First-principles data

CuC3N7H4 [No. 2]; r2SCAN+rVV10; single-crystal elastic constant C45 -4.6 GPa; single-crystal elastic constant C46 -3.3 GPa; single-crystal elastic constant C56 0.3 GPa
PdCu2Ga2 [C2/m]; r2SCAN; E_f -0.27 eV per atom
Nb-1212 (NbCu2GdSr2O8) [No. 140]; r2SCAN; ⟨μ_spin(Gd)⟩ including induced moments 6.98 μ_B; ⟨μ_spin(Cu)⟩ including induced moments 0.63 μ_B
Nb2TaSe2S4 [No. 156]; r2SCAN+rVV10; average Bader volume of Ta 13.6 Å^3; average Bader volume of Nb 12.8 Å^3; average Bader volume of Se 26.8 Å^3; average Bader volume of S 24.5 Å^3
Ca3Li2Cl8 [No. 64]; r2SCAN+rVV10 shifted to the HSE06 gap; photon energy at which the direct absorption coefficient reaches 1 μm⁻¹ 7.31 eV; calculated optical absorption onset relative to E_g 0.37 eV; photon energy at which the direct absorption coefficient reaches 10 μm⁻¹ 7.67 eV; direct absorption coefficient at 589 nm 0.00 per μm; maximum theoretical PV efficiency for a 0.5-micrometer-thick absorber (direct absorption only) 0.0 %
Sc2Pd2Ga3Al [Cm]; r2SCAN; single-crystal elastic constant C11 200 GPa; single-crystal elastic constant C12 73.8 GPa; single-crystal elastic constant C13 75.4 GPa; single-crystal elastic constant C22 198 GPa; single-crystal elastic constant C23 104 GPa; single-crystal elastic constant C33 155 GPa
CuLiCO3 [No. 73]; HSE06; calculated E_g 4.25 eV
TaIn2BiO8 [No. 65]; HSE06; calculated E_g 1.66 eV
Sn4Cu2Pt [No. 166]; r2SCAN; n(Sn 5p) per atom summed over filled states 2.6; occupied Sn 5p band center relative to the Fermi level -3.64 eV
Tl2KBS3 [No. 11]; r2SCAN+rVV10 shifted to the HSE06 gap; n (λ = 589 nm, E at 41° to a) 2.52; refractive index (589 nm, 47° from c) 2.79; b-axis refractive index at 589 nm 3.14
Zn2Ru2Cr [No. 139]; r2SCAN; calculated E_g 0.00 eV
MnAuBr6 [C2/m]; r2SCAN+U+rVV10; ⟨q_Bader⟩(Mn) 1.42 e; ⟨q_Bader⟩(Au) 0.53 e; ⟨q_Bader⟩(Br) -0.32 e